With harmonic transition-state theory on rev-vdW-DF2, we obtain for H₂* dissociation to 2 H* on Ir(211) pre-covered with 9.1 O atoms/nm² (surface cell area 1.09 nm²) (remark: this method missed its lab check on clean surfaces' barriers; a pose with a barely broken bond is lower; an adsorbed state may be short-lived; the layer has a lower arrangement that the search missed; the search may have missed a lower arrangement of the layer; the saddle is mainly another motion than the bond's breaking) a log10 of the forward rate constant in s⁻¹ (200 °C) of 10.4, a log10 of the forward rate constant in s⁻¹ (300 °C) of 10.6 and a log10 of the forward rate constant in s⁻¹ (400 °C) of 10.8.
With r2SCAN on HSE06 geometries, we obtain for interstitial Pt in alpha-Al2O3 (R-3c) (charge +1, spin 1/2, about C1 symmetry, nucleus: O with 4 Al at 1.91 to 2.06 Å and 1 Pt at 2.23 Å, 2.23 Å from the atom with the most spin) a quadrupole coupling eQVzz/h of ¹⁷O of 2.32 MHz and a net spin on the atom (in its Voronoi cell) of 0.088 electrons.